DFT results

At the PET-OMat-S (machine-learned potential) level, 2H-tantalum disulfide (remark: doubtful: it includes the strain energy of another functional's geometry) shows an energy relative to the Fmm2 phase of -0.48 meV atom⁻¹.